Calculated properties

With rev-vdW-DF2, we obtain for a single Ni-for-Al substitution in the surface plane of Al3Sc(111) with mixed Al/Sc termination (nickel relaxes away from the ideal site) a Δz of Ni from the topmost clean-surface atoms (positive outward) of -1.06 angstrom, an off-centre displacement of the nickel atom of 2.02 angstrom, a shortest Ni–Al distance of 2.36 angstrom, a Ni Bader charge of -2.15 e and a max. host atom displacement of 0.48 angstrom.
Calculations on one nickel atom incorporated in gamma-phase TiAl at the aluminum lattice site 2.7 Å below the (110) surface terminated by aluminum (indexed on the four-atom unit cell) with rev-vdW-DF2 yield a Δz of Ni from the topmost clean-surface atoms (positive outward) of -2.82 angstrom, an off-centre displacement of the nickel atom of 0.09 angstrom, a shortest Ni–Al distance of 2.65 angstrom, a shortest Ni–Ti distance of 2.79 angstrom, a Ni Bader charge of -1.38 e and a max. host atom displacement of 0.15 angstrom.
Calculations on one Ni atom filling a single Al vacancy in the top atomic layer of the Al-terminated (110) facet of Al3Ta with rev-vdW-DF2 yield a Δz of Ni from the topmost clean-surface atoms (positive outward) of -0.24 angstrom, an off-centre displacement of the nickel atom of 0.24 angstrom, a shortest Ni–Al distance of 2.36 angstrom, a shortest Ni–Ta distance of 2.77 angstrom, a Ni Bader charge of -1.33 e and a max. host atom displacement of 0.17 angstrom.
Calculations on a single Ni_Al defect 5.4 Å beneath the Al-terminated Al3Ti(110) surface with rev-vdW-DF2 yield a Δz of Ni from the topmost clean-surface atoms (positive outward) of -5.40 angstrom, an off-centre displacement of the nickel atom of 0.05 angstrom, a shortest Ni–Al distance of 2.59 angstrom, a shortest Ni–Ti distance of 2.84 angstrom, a Ni Bader charge of -1.26 e and a max. host atom displacement of 0.16 angstrom.
With rev-vdW-DF2, we obtain for substitutional Ni at the Si site 4.4 Å below the Co/Si-terminated CoSi(100) surface a Δz of Ni from the topmost clean-surface atoms (positive outward) of -4.39 angstrom, an off-centre displacement of the nickel atom of 0.06 angstrom, a shortest Ni–Co distance of 2.44 angstrom, a shortest Ni–Si distance of 2.57 angstrom, a Ni Bader charge of -0.10 e and a max. host atom displacement of 0.18 angstrom.
With rev-vdW-DF2, we obtain for Ni substituting for one Mo atom 2.3 Å beneath the stepped Mo(321) surface a Δz of Ni from the topmost clean-surface atoms (positive outward) of -2.45 angstrom, an off-centre displacement of the nickel atom of 0.13 angstrom, a shortest Ni–Mo distance of 2.63 angstrom, a Ni Bader charge of -0.36 e and a max. host atom displacement of 0.15 angstrom.